PBE+D3 gives ordered K0.5Li0.5Ag3Se2 (space group Cm, monoclinic) (remark: doubtful: it includes the strain energy of another functional's geometry) an enthalpy of mixing ΔH_mix from the C2/m end members KAg3Se2 and LiAg3Se2 of 36.15 meV atom⁻¹.